{"formula": "protolytic elimination of CH4 from SiH2(CH3)2 + H2 to form SiH3CH3 in the gas phase", "xc": "transition-state theory with Eckart tunneling on r2SCAN-D4//ωB97X-D3(BJ)", "remark": "the same calculation in ωB97M-V missed its lab check on rates", "log10 k at 100 °C (high-pressure limit, k in cm³ molecule⁻¹ s⁻¹)": -50.4, "log10 k at 200 °C (high-pressure limit, k in cm³ molecule⁻¹ s⁻¹)": -42.5, "log10 k at 300 °C (high-pressure limit, k in cm³ molecule⁻¹ s⁻¹)": -37.2, "log10 k at 400 °C (high-pressure limit, k in cm³ molecule⁻¹ s⁻¹)": -33.5}
{"formula": "protolytic elimination of HF from Ta(CH3O)3F2 + CH3OH to form Ta(CH3O)4F in the gas phase", "xc": "transition-state theory with Eckart tunneling on ωB97M-V//ωB97X-D3(BJ)", "remark": "this method missed its lab check on rates; a lower saddle may exist", "log10 k at 100 °C (high-pressure limit, k in cm³ molecule⁻¹ s⁻¹)": -16.1, "log10 k at 200 °C (high-pressure limit, k in cm³ molecule⁻¹ s⁻¹)": -15.8, "log10 k at 300 °C (high-pressure limit, k in cm³ molecule⁻¹ s⁻¹)": -15.6, "log10 k at 400 °C (high-pressure limit, k in cm³ molecule⁻¹ s⁻¹)": -15.5}
{"formula": "gas-phase oxidative addition Rh(EtCp)(CO) + H2O → RhH(EtCp)(OH)(CO)", "xc": "transition-state theory with Eckart tunneling on r2SCAN-D4//ωB97X-D3(BJ)", "remark": "the same calculation in ωB97M-V missed its lab check on rates; may be far slower at low pressure", "log10 k at 100 °C (high-pressure limit, k in cm³ molecule⁻¹ s⁻¹)": -12.4, "log10 k at 200 °C (high-pressure limit, k in cm³ molecule⁻¹ s⁻¹)": -12.8, "log10 k at 300 °C (high-pressure limit, k in cm³ molecule⁻¹ s⁻¹)": -12.9, "log10 k at 400 °C (high-pressure limit, k in cm³ molecule⁻¹ s⁻¹)": -13.0}
{"formula": "protolytic elimination of HF from WOF4 + HBr to form WOBrF3 in the gas phase", "xc": "transition-state theory with Eckart tunneling on CCSD(T)//ωB97X-D3(BJ)", "remark": "the same calculation in ωB97M-V missed its lab check on rates; its basis overbinds saddles with such heavy atoms, so the barrier is probably too low", "log10 k at 100 °C (high-pressure limit, k in cm³ molecule⁻¹ s⁻¹)": -19.8, "log10 k at 200 °C (high-pressure limit, k in cm³ molecule⁻¹ s⁻¹)": -18.4, "log10 k at 300 °C (high-pressure limit, k in cm³ molecule⁻¹ s⁻¹)": -17.5, "log10 k at 400 °C (high-pressure limit, k in cm³ molecule⁻¹ s⁻¹)": -16.8}
{"formula": "protolytic elimination of CH4 from Sn(CH3)4 + CH3OH to form Sn(CH3O)(CH3)3 in the gas phase", "xc": "transition-state theory with Eckart tunneling on ωB97M-V//ωB97X-D3(BJ)", "remark": "this method missed its lab check on rates", "log10 k at 100 °C (high-pressure limit, k in cm³ molecule⁻¹ s⁻¹)": -32.1, "log10 k at 200 °C (high-pressure limit, k in cm³ molecule⁻¹ s⁻¹)": -28.3, "log10 k at 300 °C (high-pressure limit, k in cm³ molecule⁻¹ s⁻¹)": -25.7, "log10 k at 400 °C (high-pressure limit, k in cm³ molecule⁻¹ s⁻¹)": -23.8}
{"formula": "gas-phase ligand exchange Rh(EtCp)(cod) + Al(CH3)3 → Rh(CH3)(cod) + Al(EtCp)(CH3)2", "case": "cod: 1,5-cyclooctadiene", "xc": "transition-state theory with Eckart tunneling on PBE0-D3(BJ)//ωB97X-D3(BJ)", "remark": "not checked against measurements", "log10 k at 100 °C (high-pressure limit, k in cm³ molecule⁻¹ s⁻¹)": -29.4, "log10 k at 200 °C (high-pressure limit, k in cm³ molecule⁻¹ s⁻¹)": -25.1, "log10 k at 300 °C (high-pressure limit, k in cm³ molecule⁻¹ s⁻¹)": -23.1, "log10 k at 400 °C (high-pressure limit, k in cm³ molecule⁻¹ s⁻¹)": -21.9}
{"formula": "ligand redistribution Mo(CH3)Cl4(g) + Al(CH3)3(g) → Mo(CH3)2Cl3(g) + Al(CH3)2Cl(g)", "xc": "transition-state theory with Eckart tunneling on r2SCAN-D4//ωB97X-D3(BJ)", "remark": "not checked against measurements; in ωB97M-V at 300 °C it's limited by collisions, so only an upper bound; overstated, as the saddle lies below the reactants", "log10 k at 100 °C (high-pressure limit, k in cm³ molecule⁻¹ s⁻¹)": -9.5, "log10 k at 200 °C (high-pressure limit, k in cm³ molecule⁻¹ s⁻¹)": -9.7, "log10 k at 300 °C (high-pressure limit, k in cm³ molecule⁻¹ s⁻¹)": -10.5, "log10 k at 400 °C (high-pressure limit, k in cm³ molecule⁻¹ s⁻¹)": -11.1}
{"formula": "protolytic elimination of HCl from SnH2Cl2 + H2 to form SnH3Cl in the gas phase", "xc": "transition-state theory with Eckart tunneling on PBE0-D3(BJ)//ωB97X-D3(BJ)", "remark": "the same calculation in ωB97M-V missed its lab check on rates", "log10 k at 100 °C (high-pressure limit, k in cm³ molecule⁻¹ s⁻¹)": -34.0, "log10 k at 200 °C (high-pressure limit, k in cm³ molecule⁻¹ s⁻¹)": -29.3, "log10 k at 300 °C (high-pressure limit, k in cm³ molecule⁻¹ s⁻¹)": -26.2, "log10 k at 400 °C (high-pressure limit, k in cm³ molecule⁻¹ s⁻¹)": -24.0}
{"formula": "ligand redistribution WHF5(g) + AlH3(g) → WH2F4(g) + AlH2F(g)", "xc": "transition-state theory with Eckart tunneling on ωB97M-V//ωB97X-D3(BJ)", "remark": "not checked against measurements; in ωB97M-V at 300 °C it's limited by collisions, so only an upper bound; one step's saddle wasn't found in DFT; overstated, as the saddle lies below the reactants; the pair may be trapped as a complex", "log10 k at 100 °C (high-pressure limit, k in cm³ molecule⁻¹ s⁻¹)": -9.4, "log10 k at 200 °C (high-pressure limit, k in cm³ molecule⁻¹ s⁻¹)": -9.3, "log10 k at 300 °C (high-pressure limit, k in cm³ molecule⁻¹ s⁻¹)": -9.3, "log10 k at 400 °C (high-pressure limit, k in cm³ molecule⁻¹ s⁻¹)": -9.2}
{"formula": "gas-phase ligand metathesis Pt(acac)2 + BCl3 → Pt(acac)Cl + BCl2OC(CH3)(CHC(CH3)(O))", "case": "acac: acetylacetonate", "xc": "transition-state theory with Eckart tunneling on r2SCAN-D4//ωB97X-D3(BJ)", "remark": "not checked against measurements; the pair may be trapped as a complex", "log10 k at 100 °C (high-pressure limit, k in cm³ molecule⁻¹ s⁻¹)": -20.6, "log10 k at 200 °C (high-pressure limit, k in cm³ molecule⁻¹ s⁻¹)": -19.4, "log10 k at 300 °C (high-pressure limit, k in cm³ molecule⁻¹ s⁻¹)": -18.6, "log10 k at 400 °C (high-pressure limit, k in cm³ molecule⁻¹ s⁻¹)": -18.0}
{"formula": "the gas-phase protolysis ZrCl4 + CH3C(O)OH → Zr(CH3C(O)O)Cl3 + HCl", "xc": "transition-state theory with Eckart tunneling on PW6B95-D3(BJ)//ωB97X-D3(BJ)", "remark": "the same calculation in ωB97M-V missed its lab check on rates", "log10 k at 100 °C (high-pressure limit, k in cm³ molecule⁻¹ s⁻¹)": -15.2, "log10 k at 200 °C (high-pressure limit, k in cm³ molecule⁻¹ s⁻¹)": -15.0, "log10 k at 300 °C (high-pressure limit, k in cm³ molecule⁻¹ s⁻¹)": -14.9, "log10 k at 400 °C (high-pressure limit, k in cm³ molecule⁻¹ s⁻¹)": -14.7}
{"formula": "ligand redistribution MoOF4(g) + BCl3(g) → MoOClF3(g) + BCl2F(g)", "xc": "transition-state theory with Eckart tunneling on PW6B95-D3(BJ)//ωB97X-D3(BJ)", "remark": "not checked against measurements", "log10 k at 100 °C (high-pressure limit, k in cm³ molecule⁻¹ s⁻¹)": -16.3, "log10 k at 200 °C (high-pressure limit, k in cm³ molecule⁻¹ s⁻¹)": -16.0, "log10 k at 300 °C (high-pressure limit, k in cm³ molecule⁻¹ s⁻¹)": -15.7, "log10 k at 400 °C (high-pressure limit, k in cm³ molecule⁻¹ s⁻¹)": -15.5}